Relaxed structures from a DFT study of the gas-phase oxidative addition NiCl2 + N2H4 → Ni(NH2)2Cl2

They can include metastable forms and fragments. Learned potentials proposed many of the starting structures.

A free molecule (2 Cl, 4 H, 2 N and 1 Ni atoms, singlet), relaxed in ωB97X-D3(BJ):
9
pbc="F F F"
Ni 0.001 0.001 0
Cl 0.893 -1.955 -0.249
Cl -0.895 1.954 0.25
N 0.426 0.413 -1.696
H 0.204 1.315 -2.112
H 0.909 -0.236 -2.313
N -0.426 -0.413 1.695
H -0.916 0.233 2.31
H -0.197 -1.312 2.114

A free molecule (2 Cl, 4 H, 2 N and 1 Ni atoms, triplet), relaxed in ωB97X-D3(BJ):
9
pbc="F F F"
Ni 0 0 0
Cl 0.404 1.532 1.463
Cl -0.402 -1.533 -1.461
N -0.181 -1.228 1.337
H -0.086 -0.988 2.321
H -0.386 -2.209 1.157
N 0.181 1.228 -1.337
H 0.084 0.988 -2.321
H 0.387 2.209 -1.158

A free molecule (2 Cl, 4 H, 2 N and 1 Ni atoms, quintet), relaxed in ωB97X-D3(BJ):
9
pbc="F F F"
Ni 0.184 0.666 -0.464
Cl -1.752 1.445 -1.158
Cl 2.377 0.831 -0.426
N -0.004 -1.203 -1.001
H 0.776 -1.856 -1.079
H -0.868 -1.606 -1.365
N -0.174 0.552 1.454
H 0.553 0.464 2.164
H -1.091 0.708 1.873

An intermediate (2 Cl, 4 H, 2 N and 1 Ni atoms, triplet), relaxed in ωB97X-D3(BJ):
9
pbc="F F F"
Ni 0.402 1.096 -0.763
Cl -0.935 2.622 0.038
Cl 1.954 0.161 -1.977
N 0.407 -0.343 0.736
H 1.142 -0.993 0.475
H 0.18 -0.396 1.723
N -0.726 -0.529 -0.128
H -0.872 -1.492 -0.409
H -1.551 -0.126 0.304

A free molecule (2 Cl, 4 H, 2 N and 1 Ni atoms, singlet), relaxed in ωB97X-V:
9
pbc="F F F"
Ni -0.001 0 0
Cl 0.894 -1.953 -0.248
Cl -0.893 1.954 0.25
N 0.426 0.412 -1.694
H 0.194 1.311 -2.115
H 0.919 -0.232 -2.31
N -0.426 -0.412 1.693
H -0.907 0.237 2.314
H -0.205 -1.315 2.11
